We ran PBEsol on a (010) slab of InGa4PAs4 (Imm2) (slab thickness = 8.1 Å) and found that its electron affinity (EA) is 4.07 eV. When ordered PbSe0.5Te0.5 (Pmmn) is calculated with r2SCAN, the formation energy per atom is -0.58 eV per atom. When a neutral scandium-site vacancy (site 1 of 2) in Sc2TaNbO8 (C2) (calculated in a cell of 24 atoms) is calculated with MGGAC, the theoretical largest gap near EF is 2.328 eV and the theoretical HOMO-LUMO gap is 0.609 eV. We ran r2SCAN on the (0001) surface of Ca2RuZn6 (P-3m1) (11.6 Å film) and found that its work function is 3.81 eV. We ran MS-B86bl on tungsten on the hafnium site in Hf2ZrTaSi2 (Fmm2) (1 in every 12 substituted) (remark: doubtful: it includes the strain energy of another functional's geometry) and found that its energy of substitution is 1.19 eV. We ran r2SCAN on Sn substituting for Pb (4-fold site) in Pb7F12Br2 (P-6) (1 in 14) and found that its energy of substitution is 0.53 eV. We ran r2SCAN on the (11-20) surface of Ba2Rh (P-3m1) (6.6 Å film) and found that its work function is 2.18 eV. We ran HSE06 on a (111) slab of Rh3Sn (Pm-3m) (slab thickness = 11.3 Å) (remark: doubtful: it includes the strain energy of another functional's geometry) and found that its surface energy σ is 1.43 J/m2.